formula; space group; system; functional; remark; result
Si₂N₂O (disilicon dinitride oxide); Cmc2₁; point defect Cu_Si, net magnetization 1 μB (q = -2), 0 μB (q = -3); r²SCAN; this method missed its lab check; "(-2/-3) charge transition level above the VBM 4.82 eV; (-2/-3) charge transition level below the CBM 0.81 eV"
Al2SbAs; P-4m2; Te on Sb's site, an ordered alloy; DD-RSH-CAM + a hydrogenic model with r²SCAN's band mass; "spin-orbit coupling matters here, and is left out; this method missed its lab check"; "(+1/0) charge transition level above the VBM 1.40 eV; (+1/0) charge transition level below the CBM 0.02 eV"
cubic boron arsenide; -; point defect Nb_B; G0W0@r²SCAN + r²SCAN relaxation energies; "less sure for a partly filled d or f shell; not converged with the cell's size; not checked against measurements"; "(+1/0) charge transition level above the VBM 0.96 eV; (0/-1) charge transition level above the VBM 1.26 eV"
wurtzite AlN; P63mc; Pt on Al's site, net spin 2 μB at charge -1 and 1 μB at charge -2; DD-r²SCAN; -; "(-1/-2) charge transition level above the VBM 4.15 eV; (-1/-2) charge transition level below the CBM 2.50 eV"